Simulation summary

Q: What does r2SCAN+rVV10 give for MgCo2P2 (I4/mmm)?
A: The formation energy from the elements is -0.6 eV/atom.

Q: What does LDA give for LaCuP<sub>2</sub> (I-4m2, no. 119)?
A: The formation energy from the elements is -0.9 eV/atom.

Task: estimate the r2SCAN result for Li<sub>2</sub>WOF<sub>5</sub> (Cm, no. 8).
Answer: formation energy from the elements -2.9 eV/atom

Q: What does MACE-MPA-0 (machine-learned potential) give for ZrNb<sub>2</sub>C<sub>2</sub> (Immm, no. 71)?
A: The formation energy from the elements is -0.7 eV/atom.